* Ti$_{2}$PtS$_{2}$Se$_{4}$ (P3m1, no. 156): rVV10 mean atomic volume 22 A^3/atom
* Ga2Al3P5 (I-4m2): PET-OMat-S+D3(BJ) (machine-learned potential) mean atomic volume 20 A^3/atom
* SbAlPAs (R3m, no. 160): MS-PBEl mean atomic volume 27 A^3/atom
* pyrite-type GeN2 (Pa-3), +1.5% biaxial strain in the (001) plane: r²SCAN+D3(BJ) mean atomic volume 9 A^3/atom
* TiIrGe (F$\bar{4}$3m, no. 216): vdW-DF3-opt2 mean atomic volume 17 A^3/atom
* LaCd$_{2}$ (Fd$\bar{3}$m, no. 227): PET-OMat-S (machine-learned potential) mean atomic volume 27 A^3/atom
* PtAg$_{5}$ (P$\bar{6}$m2, no. 187): EAM (force field) mean atomic volume 17 A^3/atom
* HfSnS$_{2}$Se$_{2}$ (Cm, no. 8): rVV10 mean atomic volume 25 A^3/atom
* YZnSn2 (P4/nmm), +1% biaxial strain in the (001) plane: MACE-MPA-0 (machine-learned potential) mean atomic volume 24 A^3/atom
* Sc$_{2}$Co$_{3}$Ir$_{3}$B$_{4}$ (Cmmm, no. 65): GAM mean atomic volume 12 A^3/atom
* Mg$_{2}$Sc$_{6}$N (Fm$\bar{3}$m, no. 225): r²SCAN mean atomic volume 21 A^3/atom
* Zn$_{4}$BiTeSBr (I$\bar{4}$m2, no. 119): r²SCAN mean atomic volume 23 A^3/atom